Q: What does binary-encounter-Bethe (BEB) theory on Hartree-Fock orbitals with an ωB97M-V threshold give for gaseous SbH2(OiPr) (name: dihydrido(isopropoxo)antimony) (remark: not checked against measurements)?
A: The peak total electron-impact ionization cross section is 14.3 Å² and the electron energy at the peak of the ionization cross section is 72 eV.

Task: estimate the rev-vdW-DF2//r2SCAN+rVV10 result for the reaction Mo(NtBu)2(NMe2)* + H2 → MoH(NtBu)2* + HNMe2 on amorphous Si3N4 with 4.3 NH2 and 4.3 NH per nm², carrying the product of N-H* + Mo(NtBu)2(NMe2)2 → N-Mo(NtBu)2(NMe2)* + HNMe2 (simulation cell cross-section 2.33 nm²) (remark: not checked against measurements; its edge-sharing tetrahedra may be unusually reactive; one patch of a glass that a learned potential made; the reference surface relaxed to a lower form; the slab has a lower form).
Answer: transition-state energy (relative to the separated reactants) 1.32 eV, reaction energy (from the separated reactants to the adsorbed products) 0.33 eV, reaction energy (from the separated reactants to the separated products) 0.77 eV and desorption energy of the gaseous product 0.44 eV

Task: estimate the RPBE result for S at the Cu(111)/N-terminated wurtzite AlN(000-1) coincidence interface (1 solute per 0.72 nm², 13:9 surface unit cell match, twist angle 13.9°, AlN strain -2.2% and -2.2%) (remark: not checked against measurements; an idealized interface, with no sites tried inside the AlN).
Answer: segregation energy from a substitutional site in bulk Cu (negative if bound) (most stable site) -1.10 eV

Task: estimate the r2SCAN+rVV10 result for the reaction Si-H* + butanal → Si-(butanal·H)* on H-capped silicon (100)-(2×1) surface, one H on each atom of the dimers (simulation cell cross-section 1.18 nm²) (remark: this method missed its lab check on barriers).
Answer: activation barrier (from the adsorbed state) 1.09 eV and transition-state energy (relative to the separated reactants) 0.75 eV

Q: What does r2SCAN+rVV10//PBE0-D3(BJ) give for the gas-phase reaction Al(EtCp)Cl2 → AlHCl2 + cyclo[C(CHCH3)CHCHCHCH] (remark: the same calculation in ωB97M-V missed its lab check on main-group barriers; the saddle lies below the separated products; a bond opens before this saddle, over an unknown barrier)?
A: The activation enthalpy at 298 K (one step) is 170.2 kJ/mol.

Q: What does ωB97M-V without VV10//ωB97X-D3(BJ) give for gaseous Si(NCO)3 (name: tris(isocyanato)silicon) (remark: not checked against measurements)?
A: The mean static electronic polarizability is 14.2 Å³.

Q: What does r2SCAN+rVV10 give for one W adatom on strained Ru(0001) (εxx = εyy = +3%) (remark: not checked against measurements)?
A: The hopping diffusion barrier in the easiest direction is 0.600 eV.

Q: What does rev-vdW-DF2 give for splitting of CH2CO* into co-products CH2* and CO* on the (110) face of molybdenum?
A: The C-C distance in the transition state (breaking bond) is 1.85 Å, the magnitude of the transition state's imaginary frequency (rigid slab) is 323 cm-1, the net Bader charge on the adsorbate in the transition state is -1.26 e and the zero-point correction to the forward barrier is -0.08 eV.

Q: What does RPBE//rev-vdW-DF2 give for CO2 adsorbed on the Rh(111) surface precovered with 6.0 × 10^14 O atoms/cm² (cell cross-section 1.01 nm^2) (remark: the same calculation in rev-vdW-DF2 missed its lab check on clean surfaces)?
A: The adsorption energy (negative if bound) is 0.17 eV and the change in adsorption energy from the clean surface (positive if weaker) is 0.06 eV.

Q: What does ωB97M-V//ωB97X-D3(BJ) give for loss of a neutral Hf atom on electron ionization of gaseous Hf(OH) to leave OH⁺ and 2 free electrons (remark: not checked against measurements; an atom's spin-orbit lowering may be too small)?
A: The thermochemical threshold energy at 0 K is 18.61 eV.

Q: What does scalar-relativistic r2SCAN give for an isolated pair of neutral Cs and Hg atoms (lowest electronic state found, the interaction energy over the bare nuclei's repulsion) (remark: not checked against measurements)?
A: The screening function (0.4 Å apart) is 0.0582, the screening function (0.45 Å apart) is 0.0459, the screening function (0.5 Å apart) is 0.0371, the screening function (0.6 Å apart) is 0.0249, the screening function (0.7 Å apart) is 0.0169 and the screening function (0.8 Å apart) is 0.0118.

Task: estimate the rev-vdW-DF2//r2SCAN+rVV10 result for SiMe3(NMe2) adsorbed on hydroxylated hexagonal La2O3(0001), with 10.0 OH per nm² (molecular adsorption, coverage 0.83 nm⁻²) (remark: not checked against measurements; one of several forms of this termination; the surface is metastable, as it has a lower form).
Answer: adsorption energy (negative if bound) -0.68 eV

Task: estimate the scalar-relativistic r2SCAN result for an isolated pair of neutral P and Ar atoms (lowest electronic state found, classical scattering by the repulsive part of the potential, Ar striking P at rest, by laboratory energy) (remark: not checked against measurements).
Answer: nuclear stopping cross section (at 229 eV) 380 eV Å², nuclear stopping cross section (at 687 eV) 628 eV Å², nuclear stopping cross section (at 2290 eV) 897 eV Å² and nuclear stopping cross section (at 6869 eV) 1150 eV Å²

Q: What does DFT-r2SCAN give for Cl_i defect in amorphous In-Ga-Zn oxide, cation ratio In:Ga:Zn = 4:1:1 (charge -1, as a chloride ion, with Cl bonded to Zn at 2.43 Å, In at 2.49 Å, In at 2.70 Å, In at 2.97 Å) (remark: a learned potential made the glass)?
A: The highest harmonic wavenumber of the defect's atoms, with the host held is 291 cm-1 and the Bader charge of that Cl is -0.67 e.

Task: estimate the HSE06 ΔSCF on r2SCAN+rVV10 geometries result for a C atom (bonded to 3 H and Si; one of 3 alike) of intact adsorbed SiMe3(NMe2) on hydroxylated m-ZrO2(-111) slab with 4.5 bridge-bonded OH per nm² of surface (adsorption density 0.75 nm⁻²) (remark: not checked against measurements; a bond of the surface opens).
Answer: core-level C 1s binding-energy shift (relative to C bonded to 3 H and Si in gaseous SiMe3(NMe2)) -0.49 eV

Q: What does ωB97M-V//ωB97X-D3(BJ) give for the gas-phase ion-pair formation e⁻ + Zn(SMe) → Zn⁺ + SMe⁻ + e⁻ (remark: not checked against measurements)?
A: The thermochemical threshold energy at 0 K is 8.54 eV.

Q: What does ωB97M-V//ωB97X-D3(BJ) give for the reaction Rh(OH)(g) + e⁻ → Rh⁺(g) + OH⁻(g) + e⁻ (remark: not checked against measurements; an atom's spin-orbit lowering may be too small)?
A: The thermochemical threshold energy at 0 K is 8.62 eV.

Task: estimate the RPBE//rev-vdW-DF2 result for WO2I* → WOI* + O* on the Si-terminated tetragonal WSi2(112) surface (remark: this method puts whole depositions too far uphill; the surface itself rearranges).
Answer: reaction energy (each species adsorbed separately) 0.15 eV

Q: What does r2SCAN+rVV10 give for Bi4/Ta(110) (lowest-energy 3D or upright configuration)?
A: The shortest Bi-Bi distance within the cluster is 2.79 Å, the shortest distance to a surface Ta atom is 2.84 Å, the net Bader charge on the cluster is -1.02 e, the net Hirshfeld spin moment on the cluster is 0.0 μB and the adhesion energy against the free cluster frozen in this shape (positive if bound) is 6.95 eV.

Q: What does PBEsol on rescaled r2SCAN geometries give for a free-standing 0.49 nm diameter [110] nanowire of IrAl in Pm-3m (6 atoms per repeat, as Al3Ir3, 300 K, current along the wire) (remark: not checked against measurements; functionals differ widely on its moments; its moments gain little, and may vanish with more k-points; gapped, so only thermal carriers conduct and the value is very unsure)?
A: The ballistic conductance is 1.68 G₀, the ballistic conductance per cross-sectional area is 0.686 ×10¹⁵ S/m², the ratio to the bulk's ballistic conductance per area is 2.14 and the ratio to the bulk's conductivity (at the same constant relaxation time) is 0.984.

Task: estimate the ωB97X-D3(BJ) result for gaseous SiClBrI (name: bromochloroiodosilyl radical).
Answer: Si-Cl distance 2.043 Å, Si-Br distance 2.204 Å, Si-I distance 2.410 Å, Br-Si-Cl angle 109 degrees, Br-Si-I angle 110 degrees and Cl-Si-I angle 110 degrees

Task: estimate the r2SCAN+rVV10//rev-vdW-DF2 result for the SiCl2N(C(CH3)(NCH(CH3)2))(CH(CH3)2) adsorbate on CoSi2(111) with silicon termination (remark: the same calculation in rev-vdW-DF2 missed its lab check).
Answer: formation energy (against CH4(g), NH3(g), SiH4(g), HCl(g) and H2(g)) 3.31 eV

Task: estimate the HSE06 (relaxed in HSE06) result for an interstitial O2 molecule in amorphous In-Ga oxide (In:Ga = 1:2) (at a site beside a void where it rests at charge 0 as a triplet O2 molecule, with O bonded to no metal, and O bonded to no metal) (remark: a learned potential made the glass; not checked against measurements, and a related check on crystals missed; one site in one model).
Answer: transition level below conduction band (0/-1) 0.54 eV

Task: estimate the B3LYP-D4/C-PCM with no outer waters result for the aqueous [Cd(HPO4)(H2O)5] complex (distorted octahedral, singlet, ligand bound by 1 phosphoryl O, protonated at phosphoryl O; ligand, in any protonation state: phosphate).
Answer: bond length from Cd to the ligand's phosphoryl O 2.260 Å, shortest bond length from Cd to water 2.313 Å and longest bond length from Cd to water 2.433 Å